Ag7Zn(P2O7)4 (space group No. 5) was studied in DFT-HSE06, where its energy of formation equals -1.53 eV per atom.
Ca4Ni3C4N (space group No. 12) was studied in DFT-r2SCAN, where its energy of formation equals -0.35 eV per atom.
Zn2AsN3 (space group No. 36) was studied in DFT-r2SCAN, where its energy of formation equals -0.10 eV per atom.
TiNb3Sn2C2 (space group No. 156) was studied in DFT-r2SCAN, where its energy of formation equals -0.56 eV per atom.
Within r2SCAN+rVV10, Cu2WSe4 (space group I-42m) is found to have an energy of formation of -0.36 eV per atom.
HgSb4Te7 (space group No. 164) was studied in r2SCAN+D4, where its energy of formation equals -0.12 eV per atom.
Within DFT-r2SCAN, TaPd6Cd (space group No. 123) is found to have an energy of formation of -0.47 eV per atom.
Within DFT-r2SCAN, SrY2S4 (space group Pnma) is found to have an energy of formation of -2.46 eV per atom.
Within DFT-r2SCAN, Sr3Cu20Sb11 (space group F-43m) is found to have an energy of formation of -0.16 eV per atom.
Sr3AgZr4(AsO4)8 (space group No. 1) was studied in r2SCANh, where its energy of formation equals -2.21 eV per atom.
Within DFT-r2SCAN, Lu2HgO4 (space group No. 227) is found to have an energy of formation of -2.79 eV per atom.
Within DFT-r2SCAN, Hf4BN3 (space group No. 221) is found to have an energy of formation of -1.69 eV per atom.
Rh2BiSb (space group No. 187) was studied in r2SCAN+rVV10, where its energy of formation equals -0.35 eV per atom.
SrGaP (space group No. 62) was studied in DFT-HSE06, where its energy of formation equals -0.88 eV per atom.
Au2TeS (space group Cm) was studied in r2SCAN+rVV10, where its energy of formation equals -0.07 eV per atom.
Within DFT-r2SCAN, LiBiGe3Te5 (space group No. 160) is found to have an energy of formation of -0.24 eV per atom.
antiperovskite Mn3SnN (space group Pm-3m) was studied in DFT-r2SCAN, where its energy of formation equals -0.33 eV per atom.
Y2SnI2 (space group No. 166) was studied in r2SCAN+rVV10, where its energy of formation equals -1.32 eV per atom.
CuPt2S4 (space group No. 10) was studied in DFT-r2SCAN, where its energy of formation equals -0.44 eV per atom.
Within DFT (LDA), TaMoC (space group No. 12) is found to have an energy of formation of -0.43 eV per atom.
Within DFT-r2SCAN, PmMg2Ir (space group No. 63) is found to have an energy of formation of -0.49 eV per atom.
Within HSE06+D3, Ag3InAl2Se6 (space group No. 82) is found to have an energy of formation of -0.63 eV per atom.
Within DFT-r2SCAN, Ba3W2O9 (space group R-3m) is found to have an energy of formation of -2.92 eV per atom.
Within DFT-r2SCAN, Cr3C2 (space group Cmcm) (no spin) is found to have an energy of formation of 0.06 eV per atom. When Cr3C2 (Pnma) is measured, the formation enthalpy is -21.008 kcal/mol (298 K).